Formula; Symmetry; Functional; Dominant hopping parameter t for the frontier d bands [eV]; Energy spread of the frontier d-orbital levels [eV]; Frontier d-electron bandwidth W [eV]; Dimension of the network formed by the dominant hoppings tij
VO2(M1); P21/c; r²SCAN; 0.634; 3.03; 5.99; 3
LiTiO2; Fd-3m; r²SCAN; 0.447; 0.11; 2.85; 3
layered perovskite Sr2MoO4; I4/mmm; r²SCAN; 0.439; 0.05; 3.76; 2
cubic BaVO3; -; r²SCAN; 0.247; 0.00; 2.33; 3
NbSiSe3; R-3; r²SCAN; 0.547; 0.36; 2.32; 2